First-principles data

r2SCAN+rVV10 gives a surface Si atom (bonded to 3 Si, and to Co of the adsorbate; 0.2 Å below the adsorbate-free surface's top heavy atom; one of 2 alike) beside the adsorbed product of the step Si-H* + CoCp2 → Si-Co(C5H5)* + CpH on Si(100)-(2×1) with the dangling bond of every dimer atom saturated by one H (coverage 0.85 per nm²) (remark: the product may have lower forms) a min. Si-Si bond distance of 2.29 Å, a Si-Si bond length (max) of 2.38 Å and a Si–Co(ads) bond length of 2.31 Å.